Calculated properties

Crystal & Symmetry & Functional & Remark & Result \\
\hline
Y3Ni7C2 & P63/mmc & DFT (PBE) & - & net spin moment 0.00 μB per atom \\
Re2RuPtSi2 & Pmn21 & DFT (PBEsol) & - & DOS within ~0.4 eV of E$_{F}$ 0.552 states/eV per atom \\
ordered AlSe$_{0.5}$S$_{0.5}$ & Pmn2$_{1}$ & MACE-MPA-0 (machine-learned potential) & doubtful: it relaxed to a cell whose proportions differ from the given one's by over 8% & average volume per atom 25.2 A^3/atom \\
BiAuCs$_{2}$Br$_{6}$ & P4/mmm & DFT (PBEsol) & - & average volume per atom 35.8 A^3/atom \\